Simulation summary

## monoclinic Ca2 O6 Pb1 Sn1 (C2/m, No. 12)
HSE06@PBE results
theoretical lowest direct bandgap: 2.209 eV

## MgO (R-3m)
DFT-PBEsol results
theoretical lowest direct bandgap: 4.047 eV
expt.: MgO (rock-salt, Fm-3m): band gap = 7.8 eV (approximate)